Computed values

Within DFT-r2SCAN, RbMgGaF₆ in F4̄3m, no. 216 is found to have a ρ_calc of 4.00 g cm⁻³, an energy above the convex hull of competing phases of 56 meV atom⁻¹ and a cohesive energy of 4.40 eV per atom. Sr11Te9Cl4 in R-3m was studied in r2SCAN+rVV10, where its ρ_calc equals 4.47 g cm⁻³, its energy above the convex hull of competing phases equals 6 meV atom⁻¹ and its cohesive energy equals 4.29 eV per atom. Within DFT-PBEsol, SmNiGe in I4₁md, no. 109 is found to have a ρ_calc of 8.20 g cm⁻³ and a density of states at the Fermi level of 0.78 per eV per atom. CaNi₂B₂ in I4/mmm, no. 139 was studied in DFT-r2SCAN, where its ρ_calc equals 4.82 g cm⁻³, its cohesive energy equals 5.05 eV per atom and its density of states at the Fermi level equals 0.414 per eV per atom. Bi₂O₂S in Pnnm, no. 58 was studied in r2SCAN+rVV10, where its ρ_calc equals 9.09 g cm⁻³, its energy above the convex hull of competing phases equals -45 meV atom⁻¹ and its cohesive energy equals 3.89 eV per atom. Within DFT (LDA), ThCu2P2 in P-3m1 is found to have a ρ_calc of 8.19 g cm⁻³ and a density of states at the Fermi level of 0.04 per eV per atom. Within r2SCAN+D4, Ge₂TeSe in Pm, no. 6 is found to have a ρ_calc of 5.59 g cm⁻³. Within r2SCAN+rVV10, LiTl₂InCl₆ in I4/m, no. 87 is found to have a ρ_calc of 4.96 g cm⁻³ and a cohesive energy of 3.21 eV per atom. Th₃ZrS₄ in Cmmm, no. 65 was studied in DFT-r2SCAN, where its ρ_calc equals 8.63 g cm⁻³, its energy above the convex hull of competing phases equals 94 meV atom⁻¹, its cohesive energy equals 6.32 eV per atom and its density of states at the Fermi level equals 0.60 per eV per atom. Li₅AgO₃ in P2₁/m, no. 11 was studied in DFT-r2SCAN, where its ρ_calc equals 3.61 g cm⁻³ and its cohesive energy equals 3.80 eV per atom. YAuSb in F4̄3m, no. 216 was studied in DFT-r2SCAN, where its ρ_calc equals 8.71 g cm⁻³, its energy above the convex hull of competing phases equals 190 meV atom⁻¹, its cohesive energy equals 4.17 eV per atom and its density of states at the Fermi level equals 0.69 per eV per atom. Within DFT-r2SCAN, NdPt₂B₂C in I4/mmm, no. 139 is found to have a ρ_calc of 11.89 g cm⁻³, an energy above the convex hull of competing phases of 17 meV atom⁻¹ and a density of states at the Fermi level of 0.35 per eV per atom.